First-principles data

| crystal | symmetry | case | functional | remark | result |
|---|---|---|---|---|---|
| monoclinic ordered Cs0.5Na0.5CdSb | #12 | - | MS1 | - | density of states within about 0.4 eV of the Fermi level 0.105 states/eV per atom |
| rhombohedral C3 Nb3 Zr1 | #160 | - | MACE-MPA-0 (machine-learned potential) | - | volume 13.1 Å³ per atom |
| tetragonal Au3 Ba2 Ge1 Zn4 | #115 | neutral missing Zn atom (VZn) (site 2 of 3), 30-atom cell | r²SCAN | - | mean outward shift of the defect site's first shell of neighbours 0.084 Å; largest shift of a host atom 0.124 Å |
| trigonal Cu4 Na1 S4 | #164 | I replacing S (IS) (next to 4 Cu), 6.25% I | LDA | - | density of states within about 0.4 eV of the Fermi level 0.248 states/eV per atom |
| monoclinic ordered Ga0.5Al0.5As0.25Sb0.75 | #8 | neutral antisite As on the Sb sublattice (AsSb) (site 5 of 6), 48-atom cell | r²SCAN | - | computed gap between filled and empty levels 0.000 eV |
| monoclinic Al1 Ba2 Li1 S4 | #11 | (100) slab, 13.7 Å film | r2SCAN+D4 | - | electron affinity 3.09 eV |
| rhombohedral Ga1 Ir3 La2 | #166 | neutral missing Ga atom (VGa), 24-atom cell, from the pure elements | HSE06 | doubtful: it includes the strain energy of another functional's geometry | formation energy 3.13 eV |
| hexagonal Ge3 Ni5 | #193 | neutral missing Ni atom (VNi) (5-fold site), 32-atom cell, Ni-rich | GGA-PBEsol | - | formation energy 0.40 eV |
| cubic CuBC4N4 (copper(I) tetracyanoborate) | #215 | Ti replacing Cu (TiCu), 1 in 4 | r2SCAN+rVV10 | - | net spin moment of the cell 3 μB; largest spin moment on one atom 1.206 μB |
| Hf2RuZn | P4/mmm | neutral Zn-on-Ru antisite, 32-atom cell, from the pure elements | r²SCAN | - | formation energy 1.22 eV |
| tetragonal Sc1 Y2 Zn1 | #99 | neutral interstitial C atom (C_i), 32-atom cell | GGA-PBEsol | - | density of states within about 0.4 eV of the Fermi level 1.195 states/eV per atom |
| tetragonal N1 W1 Zr1 | #129 | P replacing N (PN), 1 in 8 | r²SCAN | - | substitution energy 1.83 eV |
| RhAl6Ge2 | P-62m | (10-10) surface, 5.8 Å film | LDA | - | work function 4.27 eV |
| Fe2CoNi4 | I4/mmm | - | AM05 | - | density of states within about 0.4 eV of the Fermi level 1.385 states/eV per atom; spin polarisation near the Fermi level -35.01 %; largest spin moment on one atom 2.380 μB |
| monoclinic Co3 Ni1 Si4 Ti4 | #6 | - | PET-OMat-S (machine-learned potential) | - | formation energy -0.82 eV per atom |
| Ti4Cu2O | Fd-3m | Li substituting for Cu, 1 in 8 | PBEsol+DMFT | - | largest lasting moment of a d shell in the paramagnet 0.455 μB; largest instantaneous moment of a d shell 1.700 μB |